amorphous InGaZnO4 of low density (5.53 g/cm³), Zn atom (bonded to 4 O at 1.89 to 2.31 Å), defect-free, quenched sample 4 by HSE06 on r2SCAN geometries (remark: such values missed their lab check; a learned potential made the glass) → quadrupole coupling C_Q of ⁶⁷Zn 37.9 MHz